Simulation summary

According to DFT-LDA, Mn2OSe (Fdd2) has a magnetic moment per atom of 0.00 μ_B/atom.
According to r2SCAN meta-GGA, MgBeSe2 (P-4m2, tetragonal) has an incompressibility of 63 GPa.
At the PBE0-1/3 level, Mg2NiO3 (Immm, orthorhombic) (under uniaxial strain of -1.5% in the [100] direction) shows a theoretical energy band gap of 7.26 eV.
According to B3PW91, In3Al2P3As2 (Imm2, orthorhombic) has a theoretical energy band gap of 1.91 eV.